Computed values

BaIr$_{2}$GaAs [I4mm] by DFT-r2SCAN → ε$_{1}$ at 633 nm 3.4, imaginary part of the dielectric function at 633 nm 14
Rh2IrPt [Pmmm] by DFT-r2SCAN → ε$_{1}$ at 633 nm -32, imaginary part of the dielectric function at 633 nm 31